{"compound": "Hf3TaS3Se5", "space_group": "Pm", "system": "nanosheet, 1 layer", "method": "MS2", "electron work function [eV]": 5.20}